Cr5Ta4Ti (space group P4/mmm, #123) was studied in DFT-HSE06, where its density of states within about 0.2 eV of the Fermi energy equals 0.953 states/eV per atom.